Computed values

DFT (r2SCAN) run on Sc3RhO6 (R-3) finished: energy of formation = -3.11 eV/atom
DFT (r2SCAN) run on La4Ni2CdSn (P21/m) finished: energy of formation = -0.48 eV/atom
DFT (r2SCAN) run on TiSnO3 (R3m) finished: energy of formation = -2.44 eV/atom
r²SCAN+rVV10 run on Zr2AlN MAX phase finished: energy of formation = -1.24 eV/atom
DFT (PBE) run on BaY2In3 (P4/mmm) finished: energy of formation = -0.47 eV/atom
HSE06+D3 run on YBi2O4I (P4/mmm) finished: energy of formation = -2.04 eV/atom
DFT (r2SCAN) run on LiSmCu2P2 (P-3m1) finished: energy of formation = -0.91 eV/atom
r²SCAN+rVV10 run on TlGeS (P-3m1) finished: energy of formation = -0.28 eV/atom